* vacancy-compensated Gd-doped Hf$_{0.5}$Zr$_{0.5}$O$_2$ (monoclinic, P21/c) with 12.5% Gd on cation sites and 3.12% vacancies on O sites, in-plane lattice fixed to the polar phase's (001) plane at +2% biaxial strain, most stable orientation of this phase, one Hf$_{14}$Zr$_{14}$Gd$_4$O$_{62}$ special quasirandom structure: r2SCAN+rVV10 (remark: not checked against measurements) mean static permittivity (at fixed strain) 18.4, static permittivity normal to the film (at fixed strain, with its long axis in the film's plane and its twofold axis in the film's plane) 20.5, mean optical permittivity 4.60, lowest principal static permittivity (at fixed strain) 16.0, middle principal static permittivity (at fixed strain) 18.7, highest principal static permittivity (at fixed strain) 20.6
* monoclinic (P21/c) HfO2 with Si on 6.25% of the cation sites, clamped to the polar phase's (111) plane at -2% biaxial strain, in its own lowest orientation, one quasi-random Hf30Si2O64 cell: DFT-LDA (remark: not checked against measurements; the monoclinic phase is strongly distorted) mean static permittivity (at fixed strain) 20.8, static permittivity normal to the film (at fixed strain, with its long axis at about 55° to the film's normal, its twofold axis at about 55° to the film's normal and the normal within its acute angle) 18.8, mean optical permittivity 4.90, lowest principal static permittivity (at fixed strain) 15.1, middle principal static permittivity (at fixed strain) 20.1, highest principal static permittivity (at fixed strain) 27.2
* tetragonal (P42/nmc) phase of HfO$_2$ doped with Zn on 9.38% of cation sites, with 4.69% of the O sites vacant for charge compensation, zero stress, one Hf$_{29}$Zn$_3$O$_{61}$ special quasirandom structure (SQS): HSE (remark: the same calculation in r2SCAN+rVV10 missed its lab check; the tetragonal cell is distorted, and is tetragonal only on average) mean static permittivity (at fixed strain) 23.6, lowest principal static permittivity (at fixed strain) 20.9, middle principal static permittivity (at fixed strain) 23.9, highest principal static permittivity (at fixed strain) 25.9
* layered Ruddlesden-Popper perovskite Sr$_2$HfO$_4$, film orientation: (001), biaxial strain: +2%, SG: P42/ncm, axes: ideal RP cell, a ≤ b, T: 0 K, single domain, constant strain: r2SCAN+rVV10 with PBEsol's Born charges and ε∞ (remark: not checked against measurements) mean static permittivity 20.7, static permittivity normal to the film 12.8, static permittivity along a 24.7, static permittivity along b 24.7, static permittivity along c 12.8
* P21/c monoclinic phase of HfO$_2$ with Sn dopants occupying 6.25% of cation sites, zero stress, one Hf$_{30}$Sn$_2$O$_{64}$ special quasirandom structure (SQS): r²SCAN mean static permittivity (at fixed strain) 17.6, lowest principal static permittivity (at fixed strain) 14.5, middle principal static permittivity (at fixed strain) 18.2, highest principal static permittivity (at fixed strain) 20.1
* vacancy-compensated Ca-doped ZrO$_2$ (monoclinic, P21/c) with 3.12% Ca on cation sites and 1.56% vacancies on O sites, in-plane lattice fixed to the polar phase's (001) plane at -2% biaxial strain, most stable orientation of this phase, one Zr$_{31}$CaO$_{63}$ special quasirandom structure: r2SCAN+rVV10 (remark: not checked against measurements) mean static permittivity (at fixed strain) 18.6, static permittivity normal to the film (at fixed strain, with its long axis along the film's normal and its twofold axis in the film's plane) 16.0, mean optical permittivity 4.85, lowest principal static permittivity (at fixed strain) 15.7, middle principal static permittivity (at fixed strain) 19.6, highest principal static permittivity (at fixed strain) 20.5
* tetragonal (P42/nmc) Hf0.75Zr0.25O2 with uncompensated vacancies on 4.69% of the O sites, stress-free, one quasi-random Hf24Zr8O61 cell: r2SCAN+rVV10 (remark: this method missed its lab check; functionals disagree widely) mean static permittivity (at fixed strain) 72.8, lowest principal static permittivity (at fixed strain) 17.8, middle principal static permittivity (at fixed strain) 93.7, highest principal static permittivity (at fixed strain) 107.1
* vacancy-compensated Be-doped HfO$_2$ (monoclinic, P21/c) with 3.12% Be on cation sites and 1.56% vacancies on O sites, in-plane lattice fixed to the polar phase's (111) plane at +2% biaxial strain, most stable orientation of this phase, one Hf$_{31}$BeO$_{63}$ special quasirandom structure: DFT-LDA (remark: not checked against measurements) mean static permittivity (at fixed strain) 18.4, static permittivity normal to the film (at fixed strain, with its long axis at about 55° to the film's normal, its twofold axis at about 55° to the film's normal and the normal within its obtuse angle) 18.6, mean optical permittivity 5.06, lowest principal static permittivity (at fixed strain) 16.0, middle principal static permittivity (at fixed strain) 19.2, highest principal static permittivity (at fixed strain) 19.9
* anion-doped polar o-ZrO$_2$ with 3.12% of the anion sites occupied by N and 1.56% of the O sites vacant as charge compensation, Zr$_{32}$O$_{61}$N$_2$ cell, film with (111) orientation at 0% equibiaxial strain: r2SCAN+rVV10 (remark: not checked against measurements) mean static permittivity (at fixed strain) 25.0, static permittivity normal to the film (at fixed strain) 25.5, mean optical permittivity 5.14, static permittivity along the long axis a (at fixed strain) 21.5, static permittivity along b (at fixed strain) 26.1, static permittivity along the polar axis c (at fixed strain) 27.4
* Y/Ta co-doped tetragonal Hf$_{0.5}$Zr$_{0.5}$O$_2$ (P42/nmc) with 6.25% Y and 6.25% Ta on the cation sites, zero stress, one Hf$_{14}$Zr$_{14}$Y$_2$Ta$_2$O$_{64}$ special quasirandom structure (SQS): r²SCAN (remark: the same calculation in r2SCAN+rVV10 missed its lab check; linear only in small fields) mean static permittivity (at fixed strain) 60.8, lowest principal static permittivity (at fixed strain) 20.1, middle principal static permittivity (at fixed strain) 73.8, highest principal static permittivity (at fixed strain) 88.5
* perovskite SrHfO3 with 1 Ga for Hf and 1 interstitial H in 8 formula units, lowest arrangement found, stress-free, space group P1, pseudocubic axes a ≤ b ≤ c, single domain at 0 K and fixed strain: GGA-PBEsol (remark: the same calculation in r2SCAN+rVV10 missed its lab check) mean static permittivity 28.8, static permittivity along a 26.8, static permittivity along b 27.8, static permittivity along c 31.7
* monoclinic (P21/c) Hf0.5Zr0.5O2 with Gd on 3.12% of the cation sites, Sc on 3.12% of the cation sites and compensating vacancies on 1.56% of the O sites, stress-free, one quasi-random Hf15Zr15GdScO63 cell: GGA-PBEsol mean static permittivity (at fixed strain) 19.2, lowest principal static permittivity (at fixed strain) 16.0, middle principal static permittivity (at fixed strain) 20.0, highest principal static permittivity (at fixed strain) 21.7
* rutile-phase TiO$_2$ containing 2 Y in place of Ti and 1 vacant O site per 8 formula units, most stable configuration found, pseudomorphic (110) film on RuO$_2$, Cm symmetry, parent rutile axes a ≤ b, monodomain, 0 K, fixed strain: DFT-LDA (remark: the same calculation in r2SCAN+rVV10 missed its lab check; the rutile cell is partly reconstructed; for one orientation of the dopants; the cell is polar, so this may be a frozen ferroelectric's response; undoped rutile TiO2 comes out much too soft) mean static permittivity 33.1, static permittivity normal to the film 14.5, static permittivity along a 22.7, static permittivity along b 28.3, static permittivity along c 48.2
* polar Pca2₁ phase of HfO$_2$ with 6.25 cat.% Er and compensating vacancies on 1.56% of O sites, film orientation (001), -2% biaxial strain, Hf$_{30}$Er$_2$O$_{63}$ simulation cell, one quasi-random structure: r2SCAN+rVV10 (remark: not checked against measurements) mean static permittivity (at fixed strain) 19.7, static permittivity normal to the film (at fixed strain) 21.3, mean optical permittivity 4.69, static permittivity along the long axis a (at fixed strain) 17.4, static permittivity along b (at fixed strain) 20.3, static permittivity along the polar axis c (at fixed strain) 21.3
* PbTiO$_3$ in its perovskite form, (001) film at +3% biaxial strain, space group Pmc21, pseudocubic axes a ≤ b, single domain at 0 K and fixed strain: GGA-PBEsol (remark: the same calculation in r2SCAN+rVV10 missed its lab check; functionals give different space groups; the cell is polar, so this may be a frozen ferroelectric's response) mean static permittivity 75.2, static permittivity normal to the film 84.3, static permittivity along a 70.6, static permittivity along b 70.6, static permittivity along c 84.3
* tetragonal (P42/nmc) phase of HfO$_2$ doped with Dy on 6.25% of cation sites, with 1.56% of the O sites vacant for charge compensation, zero stress, one Hf$_{30}$Dy$_2$O$_{63}$ special quasirandom structure (SQS): HSE (remark: the same calculation in r2SCAN+rVV10 missed its lab check; the tetragonal cell is distorted, and is tetragonal only on average; linear only in small fields) mean static permittivity (at fixed strain) 38.3, lowest principal static permittivity (at fixed strain) 20.7, middle principal static permittivity (at fixed strain) 39.5, highest principal static permittivity (at fixed strain) 54.8
* perovskite-phase SrTiO$_3$ with Nb occupying 1 of the Ti sites and N occupying 1 of the O sites in 4 formula units, 0 K clamped monodomain response, lowest-energy atomic arrangement found, zero-stress geometry in P1, axes a$_{pc}$ ≤ b$_{pc}$ ≤ c$_{pc}$: GGA-PBEsol (remark: the same calculation in r2SCAN+rVV10 missed its lab check; a very soft mode makes the permittivity uncertain along one axis; functionals disagree on whether it's polar; the cell is polar, so this may be a frozen ferroelectric's response; omits the quantum motion that keeps real SrTiO3 non-polar) mean static permittivity 390, static permittivity along a 560, static permittivity along b 570, static permittivity along c 43.9
* tetragonal (P42/nmc) phase of ZrO$_2$ doped with Y on 12.5% of cation sites, with 3.12% of the O sites vacant for charge compensation, in-plane lattice fixed to the polar phase's (111) plane at -2% biaxial strain, most stable orientation of this phase, one Zr$_{28}$Y$_4$O$_{62}$ special quasirandom structure: GGA-PBEsol (remark: the same calculation in r2SCAN+rVV10 missed its lab check; the tetragonal cell is distorted, and is tetragonal only on average) mean static permittivity (at fixed strain) 38.6, static permittivity normal to the film (at fixed strain, with its fourfold axis at about 55° to the film's normal) 42.8, lowest principal static permittivity (at fixed strain) 28.8, middle principal static permittivity (at fixed strain) 39.2, highest principal static permittivity (at fixed strain) 47.9
* vacancy-compensated Sr-doped HfO$_2$ (monoclinic, P21/c) with 3.12% Sr on cation sites and 1.56% vacancies on O sites, zero stress, one Hf$_{31}$SrO$_{63}$ special quasirandom structure (SQS): GGA-PBEsol mean static permittivity (at fixed strain) 18.4, lowest principal static permittivity (at fixed strain) 15.3, middle principal static permittivity (at fixed strain) 19.2, highest principal static permittivity (at fixed strain) 20.6
* lanthanum and cerium co-doped monoclinic Hf$_{0.5}$Zr$_{0.5}$O$_2$ (P21/c) on 12.5% and 6.25% of cation sites respectively, with 3.12% of O sites vacant for charge compensation, zero stress, one Hf$_{13}$Zr$_{13}$La$_4$Ce$_2$O$_{62}$ special quasirandom structure (SQS): r²SCAN mean static permittivity (at fixed strain) 21.3, lowest principal static permittivity (at fixed strain) 18.5, middle principal static permittivity (at fixed strain) 21.8, highest principal static permittivity (at fixed strain) 23.6
* polar orthorhombic (Pca21) Hf0.5Zr0.5O2 with Ba on 3.12% of the cation sites and compensating vacancies on 1.56% of the O sites, (001) film at -2% biaxial strain, one quasi-random Zr16Hf15BaO63 cell: r2SCAN+rVV10 (remark: not checked against measurements) mean static permittivity (at fixed strain) 21.8, static permittivity normal to the film (at fixed strain) 24.3, mean optical permittivity 4.89, static permittivity along the long axis a (at fixed strain) 19.1, static permittivity along b (at fixed strain) 22.0, static permittivity along the polar axis c (at fixed strain) 24.3
* polar orthorhombic (Pca21) Hf0.5Zr0.5O2 with Ga on 12.5% of the cation sites and compensating vacancies on 3.12% of the O sites, (001) film at 0% biaxial strain, one quasi-random Hf14Zr14Ga4O62 cell: r2SCAN+rVV10 (remark: not checked against measurements) mean static permittivity (at fixed strain) 23.6, static permittivity normal to the film (at fixed strain) 27.0, mean optical permittivity 4.73, static permittivity along the long axis a (at fixed strain) 19.6, static permittivity along b (at fixed strain) 24.2, static permittivity along the polar axis c (at fixed strain) 27.0
* monoclinic ZrO$_2$ of space group P21/c doped with Nb at a 3.12% cation-site fraction and N at a 1.56% anion-site fraction, zero stress, one Zr$_{31}$NbO$_{63}$N special quasirandom structure (SQS): HSE mean static permittivity (at fixed strain) 19.8, lowest principal static permittivity (at fixed strain) 16.3, middle principal static permittivity (at fixed strain) 20.8, highest principal static permittivity (at fixed strain) 22.2
* P42/nmc-phase Hf$_{0.5}$Zr$_{0.5}$O$_2$ (tetragonal), in-plane lattice fixed to the polar phase's (111) plane at -3% biaxial strain, most stable orientation of this phase, one Hf$_{16}$Zr$_{16}$O$_{64}$ special quasirandom structure: DFT-LDA (remark: the same calculation in r2SCAN+rVV10 missed its lab check; the tetragonal cell is distorted, and is tetragonal only on average) mean static permittivity (at fixed strain) 21.8, static permittivity normal to the film (at fixed strain, with its fourfold axis at about 55° to the film's normal) 15.2, lowest principal static permittivity (at fixed strain) 14.5, middle principal static permittivity (at fixed strain) 17.9, highest principal static permittivity (at fixed strain) 33.0
* polar orthorhombic (Pca21) HfO2 with Sm on 12.5% of the cation sites and compensating vacancies on 3.12% of the O sites, stress-free, one quasi-random Hf28Sm4O62 cell: DFT-LDA mean static permittivity (at fixed strain) 22.7, static permittivity along the long axis a (at fixed strain) 20.1, static permittivity along b (at fixed strain) 23.4, static permittivity along the polar axis c (at fixed strain) 24.7
* polar orthorhombic (Pca21) HfO2 with La on 3.12% of the cation sites, Al on 3.12% of the cation sites and compensating vacancies on 1.56% of the O sites, stress-free, one quasi-random Hf30LaAlO63 cell: GGA-PBEsol mean static permittivity (at fixed strain) 22.6, static permittivity along the long axis a (at fixed strain) 20.7, static permittivity along b (at fixed strain) 23.8, static permittivity along the polar axis c (at fixed strain) 23.3
* P21/c monoclinic phase of HfO$_2$ with Ge dopants occupying 18.8% of cation sites, zero stress, one Hf$_{26}$Ge$_6$O$_{64}$ special quasirandom structure (SQS): r2SCAN+rVV10 (remark: the monoclinic phase is strongly distorted) mean static permittivity (at fixed strain) 18.0, lowest principal static permittivity (at fixed strain) 15.0, middle principal static permittivity (at fixed strain) 18.5, highest principal static permittivity (at fixed strain) 20.4
* polar Pca2₁ phase of Hf$_{0.5}$Zr$_{0.5}$O$_2$ with 12.5 cat.% Y and compensating vacancies on 3.12% of O sites, zero stress, one Hf$_{14}$Zr$_{14}$Y$_4$O$_{62}$ special quasirandom structure (SQS): r2SCAN+rVV10 mean static permittivity (at fixed strain) 24.2, static permittivity along the long axis a (at fixed strain) 20.4, static permittivity along b (at fixed strain) 24.1, static permittivity along the polar axis c (at fixed strain) 28.2
* tetragonal (P42/nmc) phase of ZrO$_2$ doped with Cr on 6.25% of cation sites, with 1.56% of the O sites vacant for charge compensation, zero stress, one Zr$_{30}$Cr$_2$O$_{63}$ special quasirandom structure (SQS): GGA-PBEsol (remark: the same calculation in r2SCAN+rVV10 missed its lab check) mean static permittivity (at fixed strain) 54.9, lowest principal static permittivity (at fixed strain) 20.4, middle principal static permittivity (at fixed strain) 69.5, highest principal static permittivity (at fixed strain) 74.8
* tetragonal (P42/nmc) HfO2 with La on 6.25% of the cation sites and Nb on 6.25% of the cation sites, clamped to the polar phase's (001) plane at -2% biaxial strain, in its own lowest orientation, one quasi-random Hf28La2Nb2O64 cell: r2SCAN+rVV10 (remark: this method missed its lab check; the tetragonal cell is distorted, and is tetragonal only on average) mean static permittivity (at fixed strain) 32.0, static permittivity normal to the film (at fixed strain, with its fourfold axis along the film's normal) 19.1, lowest principal static permittivity (at fixed strain) 18.9, middle principal static permittivity (at fixed strain) 35.6, highest principal static permittivity (at fixed strain) 41.6
* anatase TiO$_2$ co-doped with 1 Er and 1 Ta on Ti sites per 8 formula units, most stable ordering identified (P1), optimized at zero stress, undistorted anatase axes labeled so that a ≤ b, single-domain state at 0 K and fixed strain: r2SCAN+rVV10 with PBEsol's Born charges and ε∞ (remark: this method missed its lab check; the cell is polar, so this may be a frozen ferroelectric's response) mean static permittivity 49.3, static permittivity along a 54.9, static permittivity along b 70.1, static permittivity along c 22.9
* vacancy-compensated Sr-doped Hf$_{0.5}$Zr$_{0.5}$O$_2$ (monoclinic, P21/c) with 3.12% Sr on cation sites and 1.56% vacancies on O sites, in-plane lattice fixed to the polar phase's (001) plane at 0% biaxial strain, most stable orientation of this phase, one Zr$_{16}$Hf$_{15}$SrO$_{63}$ special quasirandom structure: GGA-PBEsol (remark: not checked against measurements) mean static permittivity (at fixed strain) 19.5, static permittivity normal to the film (at fixed strain, with its long axis along the film's normal and its twofold axis in the film's plane) 16.4, mean optical permittivity 5.10, lowest principal static permittivity (at fixed strain) 16.1, middle principal static permittivity (at fixed strain) 21.0, highest principal static permittivity (at fixed strain) 21.5